formula; space group; system; theory; result
MoC; -; (10-10) film, about 8 Å thick, with As for the outermost C; DFT (PBEsol); "average nearest-neighbor distance ⟨d_NN⟩ 2.190 angstrom; vertical distance between the top and bottom atoms 8.128 angstrom; d_NN between a substituted site and the rest of the film 2.646 angstrom"
rhombohedral GeBi2Te4; R3m, No. 160; 2D sheet, 2 layers; rev-vdW-DF2; "average nearest-neighbor distance ⟨d_NN⟩ 3.034 angstrom; vertical distance between the top and bottom atoms 25.30 angstrom; avg. interlayer spacing 14.04 angstrom"
orthorhombic YScO3; Pnma, No. 62; (100) face, 8.6 Å film; DFT (PBE); "average nearest-neighbor distance ⟨d_NN⟩ 2.081 angstrom; slab thickness between the outermost nuclei 7.366 angstrom; minimum atomic pair distance r_min 1.987 angstrom"
monoclinic ordered Mg0.8Zn0.2O; C2/m, No. 12; (100) face, 4.3 Å film; r2SCAN meta-GGA; "average nearest-neighbor distance ⟨d_NN⟩ 1.856 angstrom; slab thickness between the outermost nuclei 3.317 angstrom; minimum atomic pair distance r_min 1.803 angstrom"
hexagonal MgS; P63mc, No. 186; (10-10) face, 10.5 Å film; DFT (PBE); "average nearest-neighbor distance ⟨d_NN⟩ 2.378 angstrom; slab thickness between the outermost nuclei 10.13 angstrom; minimum atomic pair distance r_min 2.271 angstrom"
trigonal LiNbO3; -; (11-20) face, 5.1 Å film; DFT (PBEsol); "average nearest-neighbor distance ⟨d_NN⟩ 1.850 angstrom; slab thickness between the outermost nuclei 4.721 angstrom; minimum atomic pair distance r_min 1.782 angstrom"
monoclinic Pt3Se4Te2; C2/m, No. 12; (010) face, 7.7 Å film; DFT (PBE); "average nearest-neighbor distance ⟨d_NN⟩ 2.508 angstrom; slab thickness between the outermost nuclei 6.200 angstrom; minimum atomic pair distance r_min 2.404 angstrom"
orthorhombic Ti9Se2; Pbam, No. 55; (010) face, 23.0 Å film; DFT (PBEsol); "average nearest-neighbor distance ⟨d_NN⟩ 2.625 angstrom; slab thickness between the outermost nuclei 21.48 angstrom; minimum atomic pair distance r_min 2.566 angstrom"
LaYO3; P3m1; (11-20) surface, 3.8 Å film; DFT (PBE); "average nearest-neighbor distance ⟨d_NN⟩ 2.176 angstrom; slab thickness between the outermost nuclei 2.515 angstrom; minimum atomic pair distance r_min 2.144 angstrom"
CuCoAl2; P4/mmm; (110) surface, 8.0 Å film; DFT-LDA; "average nearest-neighbor distance ⟨d_NN⟩ 2.408 angstrom; slab thickness between the outermost nuclei 6.202 angstrom; minimum atomic pair distance r_min 2.324 angstrom"
L12 PtCu3; -; (111) face, 6.5 Å film; DFT (PBE); "average nearest-neighbor distance ⟨d_NN⟩ 2.598 angstrom; slab thickness between the outermost nuclei 4.277 angstrom; minimum atomic pair distance r_min 2.589 angstrom"
tetragonal BaZn2Ga2; P4/nmm, No. 129; (100) face, 4.5 Å film; DFT (PBE); "average nearest-neighbor distance ⟨d_NN⟩ 2.735 angstrom; slab thickness between the outermost nuclei 2.821 angstrom; minimum atomic pair distance r_min 2.553 angstrom"
RbSrCO3F; -; thin (11-20)-oriented layer, about 8 Å thick, with Se for the outermost O; DFT (PBEsol); "average nearest-neighbor distance ⟨d_NN⟩ 1.887 angstrom; vertical distance between the top and bottom atoms 8.829 angstrom; d_NN between a substituted site and the rest of the film 1.883 angstrom"
Sb2TeS2; -; sheet; DFT-LDA; "average nearest-neighbor distance ⟨d_NN⟩ 2.657 angstrom; vertical distance between the top and bottom atoms 5.622 angstrom; length of lattice vector a 3.925 angstrom; cell length b 10.28 angstrom; average distance from Te to its 3 nearest neighbors 3.018 angstrom; average distance from S to its 3 nearest neighbors 2.640 angstrom"
orthorhombic ordered W0.75Mo0.25; Cmmm, No. 65; (010) face, 9.0 Å film; DFT (PBE); "average nearest-neighbor distance ⟨d_NN⟩ 2.685 angstrom; slab thickness between the outermost nuclei 6.608 angstrom; minimum atomic pair distance r_min 2.673 angstrom"
tetragonal VCoCuAl; P4mm, No. 99; (110) face, 7.8 Å film; DFT (PBE); "average nearest-neighbor distance ⟨d_NN⟩ 2.396 angstrom; slab thickness between the outermost nuclei 6.286 angstrom; minimum atomic pair distance r_min 2.276 angstrom"